First-principles data

r2SCAN+rVV10 predicts that a surface F atom (bonded to 2 Al; level with the surface's top heavy atom; one of 21 alike) of fluorinated α-Al2O3(0001), with 15.3 bridging F per nm² has a shortest F–Al bond length of 1.76 Å and a maximum F–Al bond length of 1.84 Å.